First-principles data

At the MACE-MPA-0 (machine-learned potential) level, TaMo$_3$Se$_8$ (#6) (remark: doubtful: it includes the strain energy of another functional's geometry) shows a formation enthalpy of -0.70 eV atom⁻¹.